Calculated properties

AgCo6IrNb2Ta2 [R3m, No. 160], 2 + 2 superlattice; r2SCAN+rVV10; calculated energy gap: 0.00 eV
As2Ca2Eu2O [I4/mmm, No. 139], 1 + 1 superlattice; HSE06 (remark: doubtful); calculated energy gap: 0.80 eV
AgHfPdZr [P4mm, No. 99]; HSE06; calculated energy gap: 0.00 eV
CrNi6W [P4/mmm, No. 123], 1 + 1 superlattice; vdW-DF-cx; calculated energy gap: 0.00 eV
Ca2Pd2Ga [Fdd2]; r2SCAN+D3(BJ); calculated energy gap: 0.00 eV
InPdPtY [P6_3mc, No. 186]; HSE06; calculated energy gap: 0.00 eV
GeMoSiTaTi2 [Pm, No. 6], 2 + 2 superlattice; LDA; calculated energy gap: 0.00 eV
PbSeSnTe [Pm, No. 6], 1 + 1 superlattice; LDA; calculated energy gap: 0.41 eV